Calculated properties

When orthorhombic Co2 Ga5 Y1 in Immm is calculated with r2SCAN, the unscreened intraband plasma energy is 4.12 eV, the minimum unscreened plasma energy over polarizations is 3.57 eV, the energy of the lowest-lying plasmon is 14.59 eV, the opaque-surface solar absorptance α_sol is 45 %, the luminous transmittance of a 10 nm thick film is 28 % and the width of the hyperbolic frequency range is 0.00 eV.
When rhombohedral Mo3 Ta2 in R-3m is calculated with r2SCAN, the V/N is 16.5 Å3/atom.